Simulation summary

TaZrInAl (space group P4mm) by DFT (r2SCAN) (remark: doubtful) → density of states within about 0.2 eV of the Fermi energy 0.491 states/eV per atom, ⟨v_F⟩ 4.273 10⁵ m/s
BaCu4As2 (space group R-3m) by hybrid DFT (HSE06) → density of states within about 0.2 eV of the Fermi energy 0.130 states/eV per atom
Sr3Mg3In2Ga (space group P-62m), lattice fixed to that of Ca3Mg3In2Ga by DFT (PBEsol) (remark: doubtful) → density of states within about 0.2 eV of the Fermi energy 0.607 states/eV per atom
Pb3CdBi (space group P2_1/m), lattice fixed to that of In3CdBi by DFT (r2SCAN) → density of states within about 0.2 eV of the Fermi energy 0.458 states/eV per atom
Au4Ag4Sn (space group I4/mmm) by DFT-LDA → density of states within about 0.2 eV of the Fermi energy 0.281 states/eV per atom
CaLaY2Te4 (space group P2/m), +0.8% uniaxial deformation along [001] by BEEF-vdW → density of states within about 0.2 eV of the Fermi energy 0.605 states/eV per atom, E_strained − E_unstrained 0.299 meV/atom, uniaxial tensile stress (negative in compression) 0.322 GPa
Ir7Pb (space group Fm-3m) by DFT-LDA (remark: doubtful) → density of states within about 0.2 eV of the Fermi energy 0.820 states/eV per atom
SrMg2Ag4 (space group I4/mmm) by DFT-LDA (remark: doubtful) → density of states within about 0.2 eV of the Fermi energy 0.332 states/eV per atom
GdNiO2 (space group P4/mmm), at 12 gigapascals by DFT-LDA → density of states within about 0.2 eV of the Fermi energy 0.358 states/eV per atom, ⟨v_F⟩ 4.342 10⁵ m/s, spin polarization near the Fermi level -14.32 %, largest on-site spin moment 6.806 Bohr magnetons
SnGeTe3 (space group P-31m), biaxial ε_∥ = -2%, (0001) plane by r2SCAN+rVV10 → density of states within about 0.2 eV of the Fermi energy 0.329 states/eV per atom, E_strained − E_unstrained 6.476 meV/atom, average in-plane normal stress (+ tensile, − compressive) -1.592 GPa
Mn2Ga3 (space group P-3m1) by v2-sregTM → density of states within about 0.2 eV of the Fermi energy 0.741 states/eV per atom, spin polarization near the Fermi level 18.11 %, largest on-site spin moment 1.939 Bohr magnetons
Ti4P5 (space group I4/m) by DFT (PBEsol) → density of states within about 0.2 eV of the Fermi energy 0.413 states/eV per atom
LaRh3B (space group Pm-3m) by DFT (PBEsol) → density of states within about 0.2 eV of the Fermi energy 0.725 states/eV per atom, VRH shear modulus G 71.92 GPa, Hill Young's modulus E_H 191.2 GPa, elastic tensor component C11 326.7 GPa, elastic tensor component C12 116.3 GPa, elastic tensor component C44 55.51 GPa
HfCo2Ni2Al3 (space group P-4m2), lattice fixed to that of HfCo2Ni2Ga3 by DFT (r2SCAN) → density of states within about 0.2 eV of the Fermi energy 0.727 states/eV per atom
Ga4Bi3N (space group Pm-3m) by BEEF-vdW → density of states within about 0.2 eV of the Fermi energy 0.759 states/eV per atom
TaCo7 (space group Fm-3m) by DFT-LDA → density of states within about 0.2 eV of the Fermi energy 1.313 states/eV per atom, spin polarization near the Fermi level -38.45 %, largest on-site spin moment 1.653 Bohr magnetons
CoPt5 (space group P4/mmm) by r2SCAN+SOC → density of states within about 0.2 eV of the Fermi energy 1.177 states/eV per atom, largest on-site spin moment 2.165 Bohr magnetons, largest absolute orbital contribution to an atom's magnetic moment 0.066 Bohr magnetons
AuIn2SnBi (space group P3m1), biaxial ε_∥ = -1.5%, (0001) plane by SCAN+rVV10 → density of states within about 0.2 eV of the Fermi energy 0.478 states/eV per atom, E_strained − E_unstrained 2.720 meV/atom, average in-plane normal stress (+ tensile, − compressive) -0.806 GPa
TiSn3Se8, sheet, -0.75% uniaxial strain in its plane, at right angles to a shortest lattice vector by DFT (PBEsol) → density of states within about 0.2 eV of the Fermi energy 0.176 states/eV per atom, E_strained − E_unstrained 0.342 meV/atom, in-plane uniaxial stress (+ tensile, − compressive) -0.405 N/m
Zr8V (space group I4/mmm) by DFT (r2SCAN) → density of states within about 0.2 eV of the Fermi energy 1.515 states/eV per atom
Ba4Ni (space group Fdd2), biaxial ε_∥ = -1%, (001) plane by GAM → density of states within about 0.2 eV of the Fermi energy 0.944 states/eV per atom, E_strained − E_unstrained 1.128 meV/atom, average in-plane normal stress (+ tensile, − compressive) -0.225 GPa
Ir4ZnGa3 (space group R-3m) by DFT-LDA → density of states within about 0.2 eV of the Fermi energy 0.171 states/eV per atom
Zn2In2GaGe (space group P1) by hybrid DFT (HSE06) (remark: doubtful: this method may have relaxed the cell to another structure than the given one) → density of states within about 0.2 eV of the Fermi energy 0.307 states/eV per atom
Pt8Li (space group I4/mmm) by hybrid DFT (HSE06) → density of states within about 0.2 eV of the Fermi energy 0.612 states/eV per atom